DFT results

Formula  Space group  Theory  Mean density of states in a window of roughly ±0.4 eV centred on E_F [states/eV per atom]  Enthalpy of mixing ΔH_mix from the Pmm2 end members In4NAs3 and In4NSb3 [meV atom⁻¹]
In4NSb2As  #25  vdW-DF-cx  0.221  31.87